Simulation summary

PBE run on In2PSb in P3m1, (11-20) surface, 8.7 Å film finished: EA = 3.83 eV
r2SCAN run on zinc-blende HgSe(110) in No. 216, 4.3 Å film finished: EA = 4.18 eV